DFT results

crystal & symmetry & theory & remark & result \\
\hline
Eu2(C4O4)2(C2O4)·4H2O & P21/c & r²SCAN+rVV10 & - & average volume per atom 11.1 Å3/atom \\
Pd2Pt5Bi & Pbam & r2SCAN & - & average QTAIM atomic volume of Pd 14.5 Å³; average QTAIM atomic volume of Pt 16.9 Å³; average QTAIM atomic volume of Bi 16.6 Å³ \\
Ti$_4$GeN$_3$ & P6$_3$/mmc, #194 & r2SCAN & - & volume-specific absorption cross-section σ$_{abs}$/V of a small sphere in H₂O (400–700 nm) 22 μm²/μm³; volume-specific absorption cross-section σ$_{abs}$/V of a small sphere in H₂O (700–1350 nm) 3.8 μm²/μm³ \\
MoPd$_6$Pt$_2$ & C2/m, #12 & r2SCAN & - & worst-axis resistivity scaling figure of merit ρ$_0$ × λ 17.8 ×10⁻¹⁶ Ω m² \\
ordered Cd$_{0.5}$Zn$_{0.5}$Te$_{0.5}$Se$_{0.5}$ & R3m, #160 & HSE06 & - & calculated smallest direct gap 0.81 eV; calculated band gap in the presence of spin-orbit coupling 0.50 eV; calculated minimum direct band gap with spin-orbit coupling 0.50 eV \\
HgGaCl4 & P-1 & r²SCAN+rVV10 & - & modulus of rigidity (G) 7.2 GPa; Young modulus 18.2 GPa; Poisson's ratio 0.27; crystal density 4.31 g/cm^3; B 12.7 GPa; universal elastic anisotropy (A$_U$) 0.44 \\
CuMgZnF$_6$ & P4$_2$nm, #102 & r2SCAN & elastically unstable & crystal density 4.42 g/cm^3 \\
Y$_2$Ru$_3$Ge$_5$ & Ibam, #72 & r2SCAN & metallic, and in good metals electrons carry most of the heat & ratio of bulk to shear moduli (K/G) 1.93; speed of longitudinal sound waves 5.58 km/s; v$_t$ 3.09 km/s; average sound velocity 3.44 km/s; Debye temperature T$_D$ 395 K; minimum lattice thermal conductivity 0.97 W/m·K \\